Calculated properties

| crystal | space group | system | functional | number of unpaired electrons in the +1 charge state | number of unpaired electrons in the 0 charge state | number of unpaired electrons in the -1 charge state |
|---|---|---|---|---|---|---|
| AgZn2AlS4 | I-42m | Mg on Al's site | r²SCAN with HSE06 band edges | 0.00 | 1 | 0.00 |